Calculated properties

Q: What does LDA give for Sb substituting for Se (next to 3 Ti) in TiMoS2Se2 in P3m1 (1 in 8) (remark: doubtful: it includes the strain energy of another functional's geometry)?
A: The ΔE_sub is 1.3 eV.

Q: What does PBE give for P at the Si position in ordered Ge0.8Si0.2 in R-3m, rhombohedral (substituted fraction x = 1/14) (remark: doubtful: it includes the strain energy of another functional's geometry)?
A: The ΔE_sub is 0.3 eV.

Q: What does vdW-DF give for As at the S position (site 1 of 3) in ordered CdS0.5Se0.5 in P1, triclinic (substituted fraction x = 1/6) (remark: doubtful: it includes the strain energy of another functional's geometry)?
A: The ΔE_sub is 2.4 eV.

Task: estimate the vdW-DF-cx result for Cr at the W position (site 1 of 2) in WSiC2 in P3m1, trigonal (substituted fraction x = 1/8) (remark: doubtful: it includes the strain energy of another functional's geometry).
Answer: ΔE_sub -0.2 eV

Task: estimate the vdW-DF-C09 result for Ge at the Al position (site 2 of 3) in ordered Ga0.5Al0.5N in P3m1, trigonal (substituted fraction x = 1/12) (remark: doubtful: it includes the strain energy of another functional's geometry).
Answer: ΔE_sub 4.5 eV

Q: What does PBE give for Zr at the In position in CuInSSe in P3m1, trigonal (substituted fraction x = 1/9)?
A: The ΔE_sub is -1.2 eV.

Q: What does PET-OMat-S (machine-learned potential) give for Ti at the Ga position in Cu2ScGaO4 in P-3m1, trigonal (substituted fraction x = 1/4)?
A: The ΔE_sub is -2.4 eV.

Task: estimate the PET-OMat-S (machine-learned potential) result for In substituting for Cd in SnCdSe2 in P4/mmm (1 in 8).
Answer: ΔE_sub 0.0 eV

Q: What does PET-OMAD-S (machine-learned potential) give for Pb at the Bi position in PdBi in P63/mmc, hexagonal (substituted fraction x = 1/16)?
A: The ΔE_sub is 0.2 eV.

Task: estimate the PBEsol result for S at the Se position (site 1 of 5) in ordered CdSe0.625Te0.375 in Cm, monoclinic (substituted fraction x = 1/10).
Answer: ΔE_sub -0.1 eV

Q: What does PBE give for Sc substituting for Zr (site 1 of 2) in a sheet of HfZr2TaS8 (1 in 4) (remark: doubtful: it includes the strain energy of another functional's geometry)?
A: The ΔE_sub is -0.5 eV.

Q: What does PBEsol give for S at the C position in Zr3CN in R3c, rhombohedral (substituted fraction x = 1/6) (remark: doubtful: it includes the strain energy of another functional's geometry)?
A: The ΔE_sub is -1.6 eV.